Calculated properties

Crystal, Symmetry, Functional, Remark, Magnetic moment [μB/atom]
LaGeTe, I4/mmm, r2SCAN+rVV10, -, 0.00
ThPt6B2, P6/mmm, r2SCAN, -, 0.00
PbAu2Th, Fm-3m, PBE, -, 0.00
SnAu2Sc, Fm-3m, r2SCAN, -, 0.00
Ra2BaZrO5, P4mm, r2SCAN, -, 0.00
AlGaS3, P-3m1, r2SCAN, -, 0.00
SnSrO3, Imma, r2SCAN+rVV10, -, 0.00
CeB2, P6/mmm, PBE, -, 0.00
NaIO3, Pnma, r2SCAN+rVV10, -, 0.00
CsCl-type AlOs, -, r2SCAN, -, 0.00
Pr2O2Te, I4/mmm, r2SCAN, 4f moments left out, 0.00
Mg2NH, Pmmn, r2SCAN, -, 0.00
TaZn2TlO6, R3, r2SCAN+rVV10, -, 0.00
NiGdBC, P4/nmm, r2SCAN, the magnetic order is undecided, 1.76
rock-salt MgS, Fm-3m, r2SCAN, -, 0.00
TlMoO2(PO4), Fddd, r2SCAN, -, 0.00
EuRaO2, R-3m, r2SCAN, the magnetic order is undecided, 1.72
β-UCdO4, -, r2SCAN, -, 0.00
Au2Sb, P-3m1, r2SCAN, -, 0.00
ThBa2C6, C2/c, r2SCAN+rVV10, -, 0.00
Ca5Sb3F, Pnma, r2SCAN, -, 0.00
RhCa2Si2, C2/m, r2SCAN, -, 0.00
HgCs2I4, P21/m, r2SCAN+rVV10, -, 0.00
PtCa2Ge3, Pmm2, r2SCAN, -, 0.00